Relaxed structures from a DFT study of the reaction Ta(NMe2)5 → Ta(NMe2)4* + NMe2* (dissociative adsorption) on bare anatase TiO2(101)

They can include metastable forms and reference structures, such as a clean host or a free molecule. Learned potentials proposed many of the starting structures, and made any amorphous part.

A slab (96 O and 48 Ti atoms), relaxed in r2SCAN+rVV10 with the first 36 atoms held:
144
Lattice="11.3252 0 0 0 10.2475 0 0 0 32.5" pbc="T T F"
O 3.773 1.525 6
O 7.548 1.525 6
O 11.323 1.525 6
O 1.885 6.649 6
O 5.661 6.649 6
O 9.436 6.649 6
O 1.886 3.627 6.66
O 5.661 3.627 6.66
O 9.436 3.627 6.66
O 3.773 8.751 6.66
O 7.548 8.751 6.66
O 11.323 8.751 6.66
Ti 3.774 3.12 6.878
Ti 7.549 3.12 6.878
Ti 11.324 3.12 6.878
Ti 1.886 8.243 6.878
Ti 5.661 8.243 6.878
Ti 9.436 8.243 6.878
Ti 3.773 0.345 7.408
Ti 7.548 0.345 7.408
Ti 11.323 0.345 7.408
O 3.773 5.083 7.402
O 7.548 5.083 7.402
O 11.323 5.083 7.402
Ti 1.885 5.469 7.408
Ti 5.66 5.469 7.408
Ti 9.435 5.469 7.408
O 1.886 10.207 7.402
O 5.661 10.207 7.402
O 9.436 10.207 7.402
O 3.773 2.171 8.378
O 7.549 2.171 8.378
O 11.324 2.171 8.378
O 1.886 7.295 8.378
O 5.661 7.295 8.378
O 9.436 7.295 8.378
O 1.886 5.039 9.451
O 5.661 5.039 9.451
O 9.436 5.039 9.451
O 3.773 10.163 9.451
O 7.548 10.163 9.452
O 11.324 10.163 9.451
Ti 3.773 1.668 10.322
Ti 7.549 1.667 10.322
Ti 11.323 1.667 10.322
Ti 1.887 6.792 10.322
Ti 5.661 6.791 10.322
Ti 9.437 6.791 10.322
O 1.886 2.068 10.371
O 5.661 2.068 10.371
O 9.436 2.068 10.371
O 3.774 7.192 10.371
O 7.549 7.192 10.371
O 11.324 7.192 10.371
O 3.774 3.563 10.944
O 7.549 3.564 10.944
O 11.324 3.564 10.944
O 1.886 8.687 10.943
O 5.661 8.688 10.944
O 9.436 8.687 10.944
Ti 1.885 3.949 10.991
Ti 5.661 3.949 10.991
Ti 9.436 3.95 10.991
Ti 3.773 9.074 10.991
Ti 7.548 9.073 10.991
Ti 11.323 9.073 10.991
O 3.773 0.606 11.845
O 7.549 0.607 11.846
O 11.324 0.606 11.845
O 1.886 5.73 11.845
O 5.661 5.73 11.845
O 9.436 5.73 11.845
O 1.886 3.524 12.96
O 5.662 3.524 12.96
O 9.436 3.524 12.961
O 3.773 8.648 12.96
O 7.548 8.647 12.96
O 11.324 8.648 12.96
Ti 3.772 0.181 13.814
Ti 7.547 0.184 13.813
Ti 11.323 0.182 13.814
Ti 1.887 5.306 13.814
Ti 5.663 5.307 13.814
Ti 9.437 5.305 13.815
O 1.886 0.568 13.861
O 5.661 0.569 13.861
O 9.437 0.569 13.861
O 3.774 5.693 13.861
O 7.549 5.692 13.861
O 11.324 5.692 13.861
O -0.001 2.063 14.437
O 3.774 2.063 14.437
O 7.549 2.063 14.437
O 1.886 7.187 14.437
O 5.662 7.187 14.437
O 9.436 7.187 14.437
Ti 1.885 2.464 14.484
Ti 5.659 2.465 14.484
Ti 9.435 2.463 14.484
Ti 3.773 7.586 14.484
Ti 7.549 7.589 14.484
Ti 11.323 7.588 14.484
O 1.886 4.217 15.352
O 5.661 4.217 15.352
O 9.436 4.217 15.352
O 3.773 9.34 15.352
O 7.549 9.34 15.351
O 11.324 9.34 15.352
O 1.886 1.964 16.432
O 5.662 1.964 16.432
O 9.437 1.964 16.431
O 3.774 7.087 16.431
O 7.549 7.088 16.431
O 11.324 7.088 16.431
Ti 1.887 3.793 17.395
Ti 5.662 3.793 17.396
Ti 9.437 3.793 17.396
O 3.774 4.183 17.39
O 7.549 4.183 17.389
O 11.324 4.183 17.39
Ti -0.001 8.917 17.395
Ti 3.774 8.917 17.395
Ti 7.549 8.916 17.395
O 1.886 9.307 17.389
O 5.662 9.307 17.389
O 9.436 9.307 17.389
Ti 1.886 1.016 17.932
Ti 5.662 1.016 17.932
Ti 9.436 1.016 17.931
Ti -0.001 6.14 17.931
Ti 3.774 6.14 17.931
Ti 7.549 6.14 17.932
O 3.774 0.511 18.155
O 7.549 0.511 18.155
O 11.324 0.511 18.155
O 1.886 5.635 18.155
O 5.662 5.635 18.155
O 9.436 5.635 18.155
O 1.887 2.617 18.804
O 5.662 2.617 18.805
O 9.436 2.617 18.804
O 3.774 7.741 18.804
O 7.549 7.741 18.804
O 11.324 7.741 18.804

A slab (10 C, 30 H, 5 N, 96 O, 1 Ta and 48 Ti atoms), relaxed in r2SCAN+rVV10 with the first 36 atoms held:
190
Lattice="11.3252 0 0 0 10.2475 0 0 0 32.5" pbc="T T F"
O 3.773 1.525 6
O 7.548 1.525 6
O 11.323 1.525 6
O 1.885 6.649 6
O 5.661 6.649 6
O 9.436 6.649 6
O 1.886 3.627 6.66
O 5.661 3.627 6.66
O 9.436 3.627 6.66
O 3.773 8.751 6.66
O 7.548 8.751 6.66
O 11.323 8.751 6.66
Ti 3.774 3.12 6.878
Ti 7.549 3.12 6.878
Ti 11.324 3.12 6.878
Ti 1.886 8.243 6.878
Ti 5.661 8.243 6.878
Ti 9.436 8.243 6.878
Ti 3.773 0.345 7.408
Ti 7.548 0.345 7.408
Ti 11.323 0.345 7.408
O 3.773 5.083 7.402
O 7.548 5.083 7.402
O 11.323 5.083 7.402
Ti 1.885 5.469 7.408
Ti 5.66 5.469 7.408
Ti 9.435 5.469 7.408
O 1.886 10.207 7.402
O 5.661 10.207 7.402
O 9.436 10.207 7.402
O 3.773 2.171 8.378
O 7.549 2.171 8.378
O 11.324 2.171 8.378
O 1.886 7.295 8.378
O 5.661 7.295 8.378
O 9.436 7.295 8.378
O 9.439 5.038 9.45
O 7.549 10.166 9.445
O 1.885 5.031 9.467
O 5.656 5.039 9.45
O 0 10.167 9.453
O 3.774 10.167 9.453
Ti 0.001 1.672 10.32
Ti 3.767 1.67 10.321
Ti 7.548 1.674 10.319
Ti 1.888 6.769 10.321
Ti 5.661 6.795 10.317
Ti 9.439 6.796 10.32
O 1.884 2.071 10.374
O 5.658 2.071 10.368
O 9.437 2.072 10.369
O 0.003 7.189 10.375
O 3.773 7.189 10.375
O 7.549 7.192 10.366
O 7.547 3.565 10.948
O 1.887 8.687 10.937
O 5.661 8.689 10.937
O 9.439 8.689 10.935
O 0 3.563 10.958
O 3.769 3.563 10.955
Ti 1.885 3.943 11.04
Ti 5.657 3.947 10.986
Ti 9.437 3.951 10.987
Ti 0.008 9.071 10.989
Ti 3.768 9.071 10.992
Ti 7.55 9.074 10.98
O 0.009 0.615 11.849
O 3.755 0.616 11.849
O 7.548 0.61 11.836
O 5.668 5.732 11.84
O 9.437 5.735 11.841
O 1.893 5.723 11.856
O 7.553 8.658 12.946
O 1.882 3.511 13.027
O 5.639 3.525 12.953
O 9.445 3.532 12.956
O 0.004 8.661 12.951
O 3.773 8.662 12.954
Ti 0.006 0.202 13.803
Ti 3.755 0.202 13.807
Ti 7.544 0.198 13.801
O 5.65 0.583 13.848
Ti 1.894 5.268 13.828
Ti 5.666 5.318 13.797
Ti 9.446 5.319 13.806
O 1.88 0.589 13.903
O 9.44 0.584 13.853
O 0.007 5.693 13.854
O 3.778 5.691 13.864
O 7.554 5.697 13.859
O 7.544 2.079 14.402
O 1.892 7.196 14.412
O 5.665 7.195 14.416
O 9.443 7.195 14.419
O 3.762 2.062 14.504
O 11.323 2.063 14.494
Ti 5.655 2.464 14.473
Ti 9.435 2.469 14.471
Ti 0.018 7.58 14.46
Ti 3.767 7.584 14.467
Ti 7.553 7.597 14.464
Ti 1.879 2.463 14.653
O 5.672 4.226 15.337
O 9.467 4.234 15.346
O 0.006 9.34 15.339
O 3.756 9.35 15.34
O 7.544 9.359 15.333
O 1.893 4.253 15.405
O 5.703 1.976 16.419
O 9.362 1.996 16.407
O 0.025 7.099 16.406
O 3.767 7.112 16.408
O 7.555 7.118 16.41
O 1.855 2.043 16.611
Ti 5.689 3.832 17.34
Ti 3.783 8.952 17.339
Ti 11.302 8.955 17.324
Ti 9.462 3.82 17.363
O 0.024 4.189 17.44
O 3.794 4.215 17.378
O 7.571 4.21 17.365
Ti 7.532 8.932 17.38
O 5.659 9.348 17.356
O 9.416 9.317 17.365
Ti 1.923 3.78 17.453
O 1.883 9.359 17.464
Ti 9.41 1.038 17.893
Ti 5.676 1.057 17.934
Ti 0.027 6.166 17.919
Ti 3.789 6.166 17.921
Ti 7.567 6.161 17.9
O 11.282 0.566 18.001
O 3.779 0.549 18.133
O 1.912 5.692 18.148
O 5.689 5.664 18.106
O 9.447 5.664 18.11
O 7.539 0.518 18.184
Ti 1.879 0.942 18.233
O 9.442 2.633 18.785
O 5.685 2.677 18.774
O 3.834 7.793 18.764
O 7.538 7.758 18.791
O 11.296 7.778 18.769
O 2.025 2.747 19.021
H 4.359 4.144 19.925
H 4.528 0.337 20.127
H 10.446 4.569 20.068
H 0.839 5.081 20.22
H 3.815 5.863 20.184
H 1.64 8.65 20.204
N 1.537 0.514 20.315
H 11.017 9.707 20.291
H 10.864 1.237 20.396
H 3.198 9.415 20.458
C 0.119 0.376 20.714
C 4.04 4.885 20.653
C 2.148 9.475 20.709
H 5.958 1.157 20.8
C 11.293 4.693 20.752
C 4.938 0.803 21.018
Ta 2.149 2.566 21.263
H 9.601 2.795 21.335
H 4.897 5.103 21.308
N 0.283 3.421 21.386
N 2.89 4.434 21.389
N 4.113 1.896 21.485
H 10.989 5.444 21.496
H 5.047 0.01 21.777
H 0.052 0.293 21.805
H 2.298 6.41 21.843
H 2.04 9.322 21.789
H 5.827 2.946 22.14
C 10.399 2.983 22.065
C 2.488 5.45 22.343
C 4.889 2.541 22.543
H 10.566 2.075 22.637
H 10.028 3.76 22.75
H 1.588 5.157 22.876
H 4.334 3.343 23.023
H 3.163 0.364 23.095
H 3.284 5.623 23.083
N 1.862 2.021 23.183
H 5.166 1.811 23.318
C 2.482 0.85 23.787
H 0.65 3.615 23.85
H 1.718 0.121 24.096
C 1.137 2.722 24.228
H 3.04 1.129 24.691
H 0.374 2.084 24.697
H 1.834 3.021 25.023

A slab (10 C, 30 H, 5 N, 96 O, 1 Ta and 48 Ti atoms), relaxed in r2SCAN+rVV10 with the first 36 atoms held:
190
Lattice="11.3252 0 0 0 10.2475 0 0 0 32.5" pbc="T T F"
O 3.773 1.525 6
O 7.548 1.525 6
O 11.323 1.525 6
O 1.885 6.649 6
O 5.661 6.649 6
O 9.436 6.649 6
O 1.886 3.627 6.66
O 5.661 3.627 6.66
O 9.436 3.627 6.66
O 3.773 8.751 6.66
O 7.548 8.751 6.66
O 11.323 8.751 6.66
Ti 3.774 3.12 6.878
Ti 7.549 3.12 6.878
Ti 11.324 3.12 6.878
Ti 1.886 8.243 6.878
Ti 5.661 8.243 6.878
Ti 9.436 8.243 6.878
Ti 3.773 0.345 7.408
Ti 7.548 0.345 7.408
Ti 11.323 0.345 7.408
O 3.773 5.083 7.402
O 7.548 5.083 7.402
O 11.323 5.083 7.402
Ti 1.885 5.469 7.408
Ti 5.66 5.469 7.408
Ti 9.435 5.469 7.408
O 1.886 10.207 7.402
O 5.661 10.207 7.402
O 9.436 10.207 7.402
O 3.773 2.171 8.378
O 7.549 2.171 8.378
O 11.324 2.171 8.378
O 1.886 7.295 8.378
O 5.661 7.295 8.378
O 9.436 7.295 8.378
O 1.886 5.039 9.453
O 5.66 5.04 9.451
O 9.436 5.04 9.451
O -0.001 10.163 9.452
O 3.774 10.162 9.453
O 7.548 10.163 9.451
Ti 3.772 1.665 10.321
Ti 7.549 1.669 10.322
Ti 11.324 1.668 10.321
Ti 1.887 6.79 10.321
Ti 5.661 6.793 10.32
Ti 9.437 6.794 10.321
O 1.886 2.068 10.372
O 5.66 2.068 10.371
O 9.436 2.069 10.37
O -0.001 7.193 10.371
O 3.774 7.192 10.371
O 7.549 7.193 10.37
O 3.773 3.564 10.942
O 7.548 3.564 10.942
O 11.324 3.564 10.944
O 1.887 8.688 10.944
O 5.661 8.688 10.946
O 9.437 8.688 10.945
Ti 1.887 3.949 10.996
Ti 5.66 3.947 10.99
Ti 9.436 3.951 10.989
Ti 0 9.073 10.992
Ti 3.773 9.072 10.997
Ti 7.549 9.074 10.991
O -0.001 0.608 11.845
O 3.771 0.607 11.846
O 7.549 0.608 11.844
O 1.889 5.732 11.846
O 5.662 5.732 11.844
O 9.436 5.733 11.843
O 1.887 3.525 12.966
O 5.657 3.526 12.956
O 9.436 3.53 12.958
O 0.003 8.65 12.961
O 3.772 8.647 12.967
O 7.549 8.651 12.962
Ti 3.771 0.182 13.813
Ti 7.549 0.187 13.813
Ti 11.324 0.187 13.812
Ti 1.889 5.309 13.813
Ti 5.663 5.313 13.804
Ti 9.438 5.314 13.812
O 1.885 0.571 13.866
O 5.66 0.573 13.856
O 9.436 0.574 13.86
O 0.001 5.7 13.857
O 3.775 5.697 13.865
O 7.55 5.699 13.861
O 3.772 2.065 14.442
O 7.549 2.069 14.427
O 11.323 2.066 14.438
O 5.663 7.189 14.443
O 9.437 7.192 14.435
Ti 1.886 2.465 14.497
Ti 5.66 2.461 14.481
Ti 9.436 2.47 14.479
O 1.888 7.188 14.45
Ti 0.001 7.59 14.485
Ti 3.775 7.588 14.502
Ti 7.55 7.594 14.488
O 5.666 4.222 15.342
O 9.447 4.227 15.349
O 1.883 4.224 15.353
O 3.778 9.347 15.354
O 7.546 9.349 15.353
O 11.319 9.345 15.35
O 1.88 1.977 16.446
O 5.668 1.97 16.425
O 9.422 1.982 16.425
O 7.558 7.103 16.437
O 11.312 7.098 16.435
O 3.782 7.103 16.453
Ti 1.9 3.812 17.387
Ti 5.67 3.823 17.358
Ti 9.444 3.807 17.392
O 0.003 4.193 17.399
O 3.78 4.217 17.371
O 7.559 4.207 17.371
Ti 3.774 8.933 17.388
Ti 7.543 8.93 17.4
Ti 11.324 8.933 17.383
O 1.884 9.327 17.379
O 5.661 9.325 17.396
O 9.431 9.316 17.391
Ti 5.659 1.039 17.943
Ti 9.428 1.026 17.917
Ti 0.001 6.155 17.94
Ti 7.557 6.154 17.936
Ti 1.887 1.03 17.961
Ti 3.779 6.158 17.973
O 3.775 0.537 18.134
O 11.31 0.535 18.119
O 1.883 5.658 18.145
O 7.548 0.526 18.159
O 9.441 5.643 18.175
O 5.673 5.653 18.155
O 9.436 2.625 18.804
O 1.935 2.652 18.812
O 5.672 2.664 18.78
O 0.008 7.762 18.806
O 3.769 7.782 18.82
O 7.545 7.756 18.813
H 2.034 9.842 19.976
H 4.517 3.919 20.213
H 3.459 5.368 20.162
H 5.99 0.882 20.433
H 0.958 1.006 20.363
H 11.164 3.694 20.384
H 4.399 0.097 20.678
C 1.451 0.121 20.765
H 1.293 4.625 20.79
C 4.132 4.748 20.803
H 0.666 9.646 21.039
H 4.965 5.412 21.083
C 5.219 0.608 21.177
C 0.461 4.065 21.211
H 6.489 2.909 21.393
H 10.517 1.828 21.621
H 11.161 4.75 21.805
H 5.719 10.137 21.845
N 2.279 0.487 21.877
N 4.763 1.78 21.891
N 3.41 4.276 21.945
H 3.297 8.867 21.888
N 0.944 2.963 22.024
H 2.297 6.068 22.193
C 5.926 2.573 22.274
Ta 2.862 2.365 22.408
C 11.127 2.176 22.467
C 2.772 9.554 22.566
C 2.943 5.382 22.76
H 6.615 1.973 22.888
H 5.628 3.447 22.853
H 0.124 1.309 23.044
H 1.938 8.992 23.013
H 10.464 2.786 23.1
H 3.793 5.974 23.134
H 3.462 9.829 23.365
H 2.373 5.025 23.618
N 2.923 2.306 24.382
H 4.822 1.411 24.502
H 1.038 3.191 24.675
C 4.027 1.764 25.156
C 1.863 2.78 25.254
H 3.69 0.924 25.779
H 4.444 2.526 25.828
H 1.475 1.964 25.88
H 2.236 3.563 25.93

A slab (10 C, 30 H, 5 N, 96 O, 1 Ta and 48 Ti atoms), relaxed in r2SCAN+rVV10 with the first 36 atoms held:
190
Lattice="11.3252 0 0 0 10.2475 0 0 0 32.5" pbc="T T F"
O 3.773 1.525 6
O 7.548 1.525 6
O 11.323 1.525 6
O 1.885 6.649 6
O 5.661 6.649 6
O 9.436 6.649 6
O 1.886 3.627 6.66
O 5.661 3.627 6.66
O 9.436 3.627 6.66
O 3.773 8.751 6.66
O 7.548 8.751 6.66
O 11.323 8.751 6.66
Ti 3.774 3.12 6.878
Ti 7.549 3.12 6.878
Ti 11.324 3.12 6.878
Ti 1.886 8.243 6.878
Ti 5.661 8.243 6.878
Ti 9.436 8.243 6.878
Ti 3.773 0.345 7.408
Ti 7.548 0.345 7.408
Ti 11.323 0.345 7.408
O 3.773 5.083 7.402
O 7.548 5.083 7.402
O 11.323 5.083 7.402
Ti 1.885 5.469 7.408
Ti 5.66 5.469 7.408
Ti 9.435 5.469 7.408
O 1.886 10.207 7.402
O 5.661 10.207 7.402
O 9.436 10.207 7.402
O 3.773 2.171 8.378
O 7.549 2.171 8.378
O 11.324 2.171 8.378
O 1.886 7.295 8.378
O 5.661 7.295 8.378
O 9.436 7.295 8.378
O 5.66 5.04 9.45
O 9.437 5.041 9.45
O 1.886 5.039 9.453
O 3.773 10.163 9.452
O 7.549 10.163 9.451
O 11.324 10.162 9.453
Ti 0 1.665 10.322
Ti 3.773 1.668 10.322
Ti 7.548 1.668 10.321
Ti 1.885 6.79 10.322
Ti 5.661 6.793 10.321
Ti 9.436 6.793 10.32
O 1.886 2.068 10.372
O 5.661 2.068 10.37
O 9.437 2.067 10.371
O 3.773 7.192 10.371
O 7.549 7.193 10.369
O 11.324 7.192 10.371
O -0.001 3.563 10.941
O 3.773 3.564 10.943
O 7.549 3.564 10.941
O 1.886 8.687 10.945
O 5.66 8.688 10.945
O 9.436 8.688 10.946
Ti 1.886 3.949 10.995
Ti 9.437 3.948 10.988
Ti 5.661 3.95 10.988
Ti -0.001 9.073 10.996
Ti 3.772 9.073 10.993
Ti 7.548 9.074 10.99
O 0.001 0.606 11.847
O 3.773 0.607 11.846
O 7.548 0.607 11.843
O 1.884 5.731 11.846
O 5.661 5.732 11.843
O 9.436 5.732 11.843
O 1.886 3.524 12.965
O 5.659 3.528 12.956
O 9.441 3.527 12.953
O 0 8.645 12.968
O 3.77 8.648 12.963
O 7.549 8.649 12.96
Ti 0.001 0.179 13.817
Ti 3.773 0.183 13.814
Ti 7.549 0.184 13.813
Ti 1.884 5.306 13.814
Ti 5.66 5.312 13.811
Ti 9.436 5.312 13.806
O 1.887 0.569 13.866
O 5.66 0.57 13.86
O 9.438 0.569 13.857
O 3.772 5.698 13.857
O 7.548 5.697 13.859
O 11.323 5.696 13.865
O 0 2.064 14.438
O 3.774 2.063 14.441
O 7.549 2.068 14.421
O 5.661 7.19 14.434
O 9.436 7.188 14.444
Ti 1.886 2.463 14.495
Ti 5.661 2.467 14.477
Ti 9.437 2.462 14.474
O 1.885 7.186 14.451
Ti 3.772 7.586 14.488
Ti 7.548 7.592 14.486
Ti 11.324 7.588 14.501
O 5.653 4.223 15.347
O 9.433 4.218 15.34
O 1.89 4.221 15.353
O 0 9.345 15.358
O 3.774 9.342 15.353
O 7.552 9.347 15.352
O 1.884 1.973 16.445
O 5.682 1.976 16.42
O 9.427 1.966 16.418
O 3.786 7.094 16.437
O 7.537 7.099 16.433
O 11.319 7.098 16.453
Ti 1.879 3.8 17.386
Ti 5.657 3.801 17.389
Ti 9.431 3.814 17.363
O 3.772 4.186 17.395
O 7.542 4.198 17.37
O 11.321 4.203 17.37
Ti -0.001 8.921 17.401
Ti 3.778 8.928 17.385
Ti 7.556 8.92 17.402
O 1.887 9.319 17.399
O 5.668 9.31 17.392
O 9.437 9.313 17.393
Ti 5.673 1.022 17.915
Ti 9.435 1.031 17.925
Ti 3.773 6.149 17.943
Ti 7.541 6.145 17.929
Ti 1.879 1.023 17.959
Ti 11.323 6.145 17.964
O 3.79 0.537 18.11
O 11.313 0.528 18.143
O 9.424 5.647 18.139
O 1.89 5.651 18.139
O 7.555 0.516 18.164
O 5.659 5.637 18.168
O 1.854 2.638 18.815
O 5.673 2.62 18.798
O 9.43 2.649 18.78
O 7.554 7.745 18.811
O 0.002 7.759 18.825
O 3.769 7.758 18.808
H 2.478 0.006 19.973
H 11.009 4.874 20.03
H 3.659 4.648 20.436
H 3.706 2.883 20.487
H 0.818 0.201 20.639
H 1.381 4.886 20.566
C 1.862 0.037 20.896
H 9.902 0.383 20.948
C 0.357 5.008 20.907
H 9.811 2.155 20.98
H 4.366 0.811 21.139
C 3.807 3.772 21.101
H 0.21 6.039 21.26
H 1.965 9.264 21.296
H 4.842 3.843 21.465
C 9.842 1.272 21.609
H 9.263 4.242 21.575
N 2.36 1.042 21.798
N 0.023 4.037 21.919
C 3.767 0.804 22.064
H 8.886 1.18 22.147
N 2.85 3.783 22.179
H 2.775 5.902 22.238
C 9.996 4.276 22.395
N 10.963 1.319 22.515
H 3.911 10.068 22.532
Ta 1.26 2.564 22.591
H 4.176 1.566 22.726
H 11.078 9.452 22.652
C 2.944 5.042 22.903
H 9.923 5.273 22.852
H 9.704 3.535 23.136
C 11.011 0.093 23.298
H 3.946 5.166 23.339
H 2.21 5.089 23.709
H 10.099 10.23 23.902
H 0.546 0.088 23.969
N 1.423 2.613 24.564
H 3.522 2.7 24.591
H 10.683 2.539 24.937
C 2.684 2.642 25.284
C 0.297 2.624 25.48
H 2.805 1.743 25.903
H 2.733 3.512 25.953
H 0.277 3.55 26.069
H 0.36 1.784 26.187

A slab (10 C, 30 H, 5 N, 96 O, 1 Ta and 48 Ti atoms), relaxed in r2SCAN+rVV10 with the first 36 atoms held:
190
Lattice="11.3252 0 0 0 10.2475 0 0 0 32.5" pbc="T T F"
O 3.773 1.525 6
O 7.548 1.525 6
O 11.323 1.525 6
O 1.886 6.649 6
O 5.661 6.649 6
O 9.436 6.649 6
O 1.886 3.627 6.66
O 5.661 3.627 6.66
O 9.436 3.627 6.66
O 3.773 8.751 6.66
O 7.548 8.751 6.66
O 11.323 8.751 6.66
Ti 3.774 3.12 6.878
Ti 7.549 3.12 6.878
Ti 11.324 3.12 6.878
Ti 1.886 8.243 6.878
Ti 5.661 8.243 6.878
Ti 9.436 8.243 6.878
Ti 3.773 0.345 7.408
Ti 7.548 0.345 7.408
Ti 11.323 0.345 7.408
O 3.773 5.083 7.402
O 7.548 5.083 7.402
O 11.324 5.083 7.402
Ti 1.885 5.469 7.408
Ti 5.66 5.469 7.408
Ti 9.435 5.469 7.408
O 1.886 10.207 7.402
O 5.661 10.207 7.402
O 9.436 10.207 7.402
O 3.774 2.171 8.378
O 7.549 2.171 8.378
O 11.324 2.171 8.378
O 1.886 7.295 8.378
O 5.661 7.295 8.378
O 9.436 7.295 8.378
O 1.886 5.039 9.453
O 5.66 5.04 9.451
O 9.436 5.04 9.45
O 3.774 10.162 9.453
O 7.548 10.163 9.451
O 11.324 10.164 9.452
Ti 3.772 1.666 10.321
Ti 7.549 1.669 10.321
Ti 11.324 1.669 10.321
Ti 1.887 6.791 10.321
Ti 5.661 6.793 10.319
Ti 9.437 6.794 10.321
O 1.886 2.068 10.372
O 5.66 2.068 10.371
O 9.436 2.069 10.37
O -0.001 7.193 10.37
O 3.774 7.192 10.371
O 7.549 7.194 10.369
O 3.773 3.564 10.942
O 7.548 3.564 10.942
O 11.324 3.564 10.944
O 1.886 8.687 10.944
O 5.661 8.688 10.946
O 9.437 8.688 10.945
Ti 1.886 3.949 10.995
Ti 5.66 3.947 10.99
Ti 9.436 3.951 10.989
Ti -0.001 9.073 10.991
Ti 3.773 9.072 10.996
Ti 7.548 9.074 10.991
O 3.77 0.607 11.846
O 7.549 0.608 11.844
O 11.324 0.608 11.845
O 1.888 5.732 11.846
O 5.662 5.732 11.843
O 9.436 5.733 11.843
O 1.886 3.525 12.966
O 5.657 3.526 12.956
O 9.436 3.529 12.958
O 0.003 8.649 12.96
O 3.772 8.646 12.966
O 7.548 8.65 12.962
Ti 3.77 0.182 13.813
Ti 7.548 0.187 13.812
Ti 11.323 0.186 13.811
Ti 1.888 5.308 13.813
Ti 5.663 5.313 13.803
Ti 9.438 5.313 13.812
O 1.885 0.57 13.867
O 5.659 0.573 13.856
O 9.436 0.574 13.86
O 0.001 5.7 13.856
O 3.774 5.697 13.864
O 7.549 5.698 13.86
O 3.771 2.065 14.442
O 7.548 2.069 14.428
O 11.323 2.065 14.438
O 1.888 7.188 14.45
O 5.662 7.188 14.442
O 9.436 7.192 14.436
Ti 1.885 2.465 14.498
Ti 5.659 2.461 14.481
Ti 9.435 2.469 14.48
Ti 0.001 7.589 14.484
Ti 3.775 7.587 14.499
Ti 7.549 7.594 14.487
O 5.666 4.222 15.342
O 9.446 4.227 15.35
O 11.319 9.345 15.35
O 1.883 4.224 15.353
O 3.777 9.346 15.353
O 7.545 9.349 15.352
O 1.878 1.977 16.447
O 5.668 1.97 16.425
O 9.422 1.981 16.424
O 7.556 7.102 16.436
O 11.312 7.097 16.433
O 3.781 7.101 16.451
Ti 1.899 3.811 17.387
Ti 5.668 3.823 17.358
Ti 9.443 3.807 17.392
O 0.001 4.191 17.402
O 3.779 4.215 17.371
O 7.557 4.205 17.376
Ti 3.773 8.932 17.386
Ti 7.542 8.929 17.399
Ti 11.323 8.933 17.382
O 1.884 9.326 17.38
O 5.661 9.324 17.397
O 9.43 9.315 17.39
Ti 5.658 1.038 17.943
Ti 9.427 1.026 17.916
Ti 0 6.155 17.938
Ti 7.556 6.154 17.936
Ti 1.886 1.029 17.961
Ti 3.778 6.157 17.971
O 3.775 0.536 18.133
O 11.31 0.533 18.12
O 1.882 5.657 18.144
O 7.547 0.525 18.158
O 9.44 5.643 18.174
O 5.672 5.652 18.155
O 9.434 2.624 18.804
O 1.934 2.651 18.813
O 5.67 2.663 18.78
O 0.007 7.761 18.805
O 3.767 7.78 18.819
O 7.545 7.755 18.813
H 2.042 9.835 19.97
H 4.517 3.923 20.218
H 3.444 5.359 20.165
H 6.006 0.885 20.433
H 0.966 0.996 20.365
H 11.159 3.662 20.4
H 4.415 0.096 20.671
C 1.463 0.11 20.763
H 1.282 4.605 20.803
C 4.124 4.748 20.808
H 0.68 9.634 21.038
H 4.948 5.421 21.088
C 5.233 0.606 21.174
C 0.455 4.039 21.226
H 6.489 2.919 21.387
H 10.526 1.796 21.646
H 11.15 4.719 21.82
H 5.732 10.134 21.84
N 2.294 0.475 21.873
N 4.773 1.776 21.89
N 3.406 4.267 21.95
H 3.316 8.857 21.882
N 0.948 2.942 22.039
H 2.288 6.055 22.205
C 5.932 2.576 22.27
Ta 2.871 2.354 22.41
C 11.139 2.148 22.489
C 2.789 9.543 22.56
C 2.935 5.368 22.77
H 6.629 1.978 22.878
H 5.632 3.445 22.854
H 1.955 8.978 23.006
H 0.145 1.282 23.063
H 10.476 2.752 23.126
H 3.782 5.96 23.15
H 3.478 9.819 23.36
H 2.364 5.004 23.625
N 2.938 2.286 24.385
H 4.837 1.39 24.494
H 1.054 3.169 24.686
C 4.043 1.738 25.152
C 1.88 2.754 25.262
H 3.708 0.893 25.77
H 4.461 2.495 25.83
H 1.493 1.934 25.882
H 2.254 3.532 25.942
